DFT results

r2SCAN+rVV10 predicts that monoclinic (P21/c) Hf0.5Zr0.5O2 with Mg on 6.25% of the cation sites and compensating vacancies on 3.12% of the O sites (clamped to the polar phase's (111) plane at -2% biaxial strain, in its own lowest orientation, one quasi-random Hf15Zr15Mg2O62 cell) (remark: the monoclinic phase is strongly distorted) has a mean Bader charge on Mg atoms of 1.77 e, a mean Bader charge on Hf atoms of 2.72 e, a mean Bader charge on Zr atoms of 2.68 e and a mean Bader charge on O atoms of -1.36 e.